First-principles data

formula & symmetry & system & method & remark & result & experimental value \\
\hline
Ag$_2$BaGe$_2$(103) surface & I4/mmm, tetragonal & - & RPBE & on (103), next to Ag, Ba and Ge & barrier to splitting adsorbed N2 in RPBE 3.21 eV; barrier to splitting gaseous N2 in RPBE 3.12 eV; energy of N2's fragments side by side in RPBE 2.40 eV; transition-state energy for splitting N2 in RPBE 3.121 eV & - \\
SnGa$_2$CdO$_6$(10$\bar{1}$4) surface & R3, rhombohedral & - & r2SCAN meta-GGA & - & surface energy 1.11 J/m² & - \\
GaCo$_4$Mn$_3$ & Im$\bar{3}$m, cubic & - & r2SCAN meta-GGA & - & density 8.52 g/cm³; energy above competing phases 54 meV/atom; cohesive energy 4.08 eV/atom; states at Fermi level 0.59 per eV per atom & - \\
BiInBa & Pnma, orthorhombic & - & r2SCAN+rVV10 & - & formation energy -0.81 eV per atom & - \\
Bi2Te2O5(TeO3)2 & P21/c & - & HSE06 hybrid DFT & - & calculated least direct gap 4.20 eV; calculated band gap with spin-orbit coupling 3.74 eV; density 6.76 g/cm³; energy above competing phases -4 meV/atom & Bi2Te2O5(TeO3)2 (chekhovichite, P21): density = 7.005 g/cm³ (from X-ray cell) \\
HfPd6Sn & P4/mmm & interstitial H & r2SCAN meta-GGA & - & binding energy of one added H atom -0.09 eV; volume that one added H atom takes up 2.4 Å³; change of the cell's net moment with one H atom added 0.00 μB & - \\
GaAgTeSe & Cc, monoclinic & carriers: holes & HSE06 with spin-orbit coupling where it matters, at 300 K & - & density-of-states mass of the holes in HSE06 0.40 mₑ & - \\
Hg$_3$SeS$_2$ & C2, monoclinic & - & HSE06 hybrid DFT & - & calculated least direct gap 2.09 eV; calculated band gap with spin-orbit coupling 2.08 eV & - \\
In2Te3 & P-3m1 & - & HSE06 hybrid DFT & - & calculated band gap 0.00 eV & In2Te3 (α, F-43m): band gap = 1.12 eV (300 K, electrical) \\
ZrY$_4$N$_5$ & I4/m, tetragonal & - & r2SCAN meta-GGA & - & magnetic moment 0.00 μB per atom & - \\
Ti$_3$Ba$_4$O$_{10}$ & Fmm2, orthorhombic & - & r2SCAN meta-GGA & - & volume 14.0 Å³ per atom & - \\
Cd$_5$Mg & P$\bar{6}$2m, hexagonal & - & r2SCAN meta-GGA & - & formation energy -0.03 eV per atom & - \\
Bi$_{16}$LuGd$_{15}$O$_{48}$ & R3, rhombohedral & - & r2SCAN meta-GGA & the magnetic order is undecided & largest atomic moment 6.85 μB; magnetisation 0.06 T; lead of parallel spins over the best other order -3 meV per magnetic atom & - \\
CuCdVO4 & Cmcm & (001) surface, on: cation & r2SCAN meta-GGA & - & adsorption energy of H2O on a metal or metalloid ion -1.47 eV; adsorption energy of NH3 on a metal or metalloid ion -1.71 eV; adsorption energy of H2O on a metal or metalloid ion less that of NH3 0.24 eV & - \\
V$_5$Si$_3$N & P6$_3$/mcm, hexagonal & - & r2SCAN meta-GGA & - & shear modulus 140 GPa; Young's modulus 346 GPa & - \\
IrMnSi & Pnma, orthorhombic & - & r2SCAN meta-GGA & - & shear modulus 92 GPa; Young's modulus 235 GPa & - \\
rock-salt BaPo & - & - & a search for surface states (r2SCAN+rVV10) & - & calculated reach of empty surface states into the gap 0.00 eV; calculated reach of filled surface states into the gap 0.03 eV; calculated part of the gap that surface states fill 0.03 eV & - \\
SnAg$_3$Te$_4$(100) surface & I$\bar{4}$2m, tetragonal & - & r2SCAN+rVV10 & - & surface energy 0.32 J/m² & - \\
MnGe$_2$Se$_4$(0001) surface & R$\bar{3}$m, rhombohedral & - & r2SCAN meta-GGA & - & surface energy 0.05 J/m² & - \\
RhTiGe(231) surface & Ima2, orthorhombic & - & r2SCAN meta-GGA & - & surface energy 1.67 J/m² & - \\
BeRbPO$_4$ & Pna2$_1$, orthorhombic & - & HSE06 hybrid DFT & - & volume 13.4 Å³ per atom & - \\
BiNaSe$_2$ & R$\bar{3}$m, rhombohedral & - & r2SCAN+rVV10 & - & volume 26.4 Å³ per atom & - \\
Ba4Zr3O10 & I4/mmm & (001) surface, slab: large & the study of adsorption in HSE06 (starting from r2SCAN's structures) & - & adsorption energy of F by HSE06 0.90 eV & - \\
Al$_4$GeSb$_2$Se(112) surface & I$\bar{4}$2m, tetragonal & - & r2SCAN+rVV10 & may be polar & surface energy 0.85 J/m² & - \\